DFT results

According to HSE06 with spin-orbit coupling, tetragonal ordered In0.5Al0.5Sb in P-4m2, no. 115 has a linear spin-splitting coefficient at the conduction band minimum (HSE06) of 0.04 eV Å, a Rashba character of the spin texture around the conduction band minimum in HSE06 of 0.00 %, a valley splitting energy at the top of the valence band with the HSE06 hybrid functional of 0.000 meV and an Eg^dir − Eg (HSE06+SOC) of 0.00 eV.